Calculated properties

Task: estimate the HSE06 ΔSCF result for an O atom (bonded to 4 Hf at 2.03 to 2.77 Å; 2.6 Å from the defect's centre; 1.1 Å into the amorphous HfO2 from the SiO2/HfO2 interface nearest the channel's upper face) at an O vacancy (charge 0; 1.5 Å into the amorphous HfO2 from the SiO2/HfO2 interface nearest the channel's upper face) in a stack of HfO2/SiO2 on Si(110) (remark: atoms' shifts narrowly missed their lab check; one small model of the interface; includes this model's interface dipole).
Answer: O 1s XPS peak shift on the binding-energy scale, measured from the mean position inside the defect-free amorphous SiO2 covering the top of the channel -1.21 eV

Q: What does r²SCAN ΔSCF give for an O atom (neighbours Ga at 1.81 Å (which has 4 O), In at 2.08 Å (5 O), In at 2.15 Å (6 O); 2.93 Å from the defect) at an O vacancy holding one H (charge -1; as H on metal; the missing O was bonded to 1 In, 2 Ga and 1 Zn; nearest metals Zn at 2.1 Å, In at 2.2 Å, Ga at 2.2 Å, Ga at 2.8 Å and Zn at 3.1 Å) in amorphous In-Ga-Zn oxide (In:Ga:Zn = 1:4:1) (remark: not checked against measurements; a learned potential made the glass; it may ionize in a larger cell; metals trap two of the electrons, and in HSE06 such forms are almost never as stable as charge +1; without the cell's charged background, about 0.2 eV higher per unit of positive charge)?
A: The O 1s XPS binding energy shift vs. the mean over O atoms in the defect-free film is -0.88 eV.